Ru(acac)2(CO)2 adsorbed on Ru(10-15) precovered with 5.9 Si per nm², 1.69 nm² cell, acac: acetylacetonate / rev-vdW-DF2 / shortest bond from adsorbate Ru to surface Ru: 2.88 Å / shortest bond from adsorbate O to surface Ru: 2.35 Å / shortest bond from adsorbate O to surface Si: 1.85 Å / shortest bond from adsorbate C to surface Ru: 1.90 Å / longest C-C bond length within the adsorbate: 1.51 Å / longest Ru-O bond length within the adsorbate: 2.21 Å
pristine NiAl(110), ordered monolayer of the thiol C2H6S (R-SH → RS* + ½ H2, R = ethyl), Γ = 4.33 molecules nm⁻², 1/cell / optB88-vdW on rev-vdW-DF2 geometries (remark: this kind of calculation missed its lab check; such changes were mostly too negative; noisy by about 0.05 eV) / change in work function on coating: -1.18 eV
NO(ads) on Mo(110) with an initial acetylacetonate coverage of 2.3 per nm², 1.75 nm² cell, acac: acetylacetonate / optB88-vdW//rev-vdW-DF2 (remark: the same calculation in rev-vdW-DF2 missed its lab check on clean surfaces; the layer has a lower arrangement that the search missed; the clean surface's cell may differ in width) / change in adsorption energy from the clean surface (positive if weaker): 0.22 eV
Ir(111) (clean surface), ordered monolayer of the thiol C11H25NS (R-SH → RS* + ½ H2, R = 11-aminoundecyl), Γ = 4.49 molecules nm⁻², 2/cell / rev-vdW-DF2 (remark: not checked against measurements) / work function of the uncoated surface: 5.78 eV